Computed values

## am-Al2O3 with a surface OH concentration of 7.2 per nm², surface Al atom (bonded to 3 O, and to 2 F of the adsorbate; 0.9 Å below the adsorbate-free surface's top heavy atom) beside reacted XeF2 (split into Xe (with no bond to the surface) and 2 × F (on Al)), coverage = 0.90/nm2
r²SCAN on r²SCAN+rVV10 geometries results
remark: one small patch, and a learned potential made the glass; the surface is metastable, as it has a lower form; other products may be lower
net Bader charge of the aluminum atom in the ground state: 2.52 e
Bader charge of Al with the core hole (hole charge included): 2.98 e